Computed values

The (001) facet of orthorhombic MgNb₂S₄ (Pnnm) (t_film = 6.7 Å) was studied in HISS, where its ionisation energy equals 4.46 eV.
The (100) facet of monoclinic InAl₅As₆ (C2) (t_film = 6.1 Å) was studied in r²SCAN, where its ionisation energy equals 5.65 eV.
Within HISS, an isolated sheet of monoclinic Ta₂W₂MoS₁₀ (Cm) (1 layer thick) is found to have an ionisation energy of 6.36 eV.
Within LDA, an isolated sheet of monoclinic In₂SSe₂ (C2/m) (2L) is found to have an ionisation energy of 6.29 eV.
The (112̄0) facet of rhombohedral ordered PbS₀.₂Te₀.₈ (R3̄m) (t_film = 9.0 Å) was studied in rSCAN, where its ionisation energy equals 4.96 eV.
Within HSEsol, the (010) surface of Cu2CdSiSe3Te (Cm) (12.3 Å film) is found to have an ionisation energy of 6.01 eV.
Experiment gives HgSe (F-43m) an ionisation energy of 5.8 eV (photoelectric threshold). Within HSE06, the (100) surface of HgSe (Pmmn) (4.3 Å film) is found to have an ionisation energy of 6.02 eV.
Within r2SCAN+D4, the (100) facet of tetragonal Ag₂InBS₄ (I4̄) (t_film = 8.3 Å) is found to have an ionisation energy of 5.84 eV.
The (110) facet of monoclinic LaCN₂F (P2₁/m) (t_film = 6.3 Å) was studied in HISS (remark: doubtful: the cells may differ in a second way, such as a distortion that only some of them made, so their differences needn't come from the stated change), where its ionisation energy equals 6.63 eV.
An isolated sheet of tetragonal CaFAt (P4/nmm) (3L) was studied in rVV10, where its ionisation energy equals 5.83 eV.
The (100) surface of Cd6SSe4Te (C2) (6.5 Å film) was studied in LDA, where its ionisation energy equals 5.70 eV.
The (100) facet of tetragonal RbKMgH₄ (I4mm) (t_film = 6.1 Å) was studied in HSE06, where its ionisation energy equals 3.98 eV.
Within LDA, the (010) facet of orthorhombic CsH₂I (Pmmn) (t_film = 11.1 Å) is found to have an ionisation energy of 5.25 eV.
Within r2SCAN+D3(BJ)-ATM, a neutral Sc vacancy in a sheet of ScSeCl (36-atom cell) (remark: doubtful) is found to have an ionisation energy of 6.91 eV.
The (110) facet of orthorhombic Cu₂SnSSe₂ (Cmc2₁) (t_film = 11.8 Å) was studied in HSE06, where its ionisation energy equals 5.70 eV.
The (010) surface of AgCuSnTe3 (P21/m) (6.4 Å film) was studied in PBEsol, where its ionisation energy equals 4.87 eV.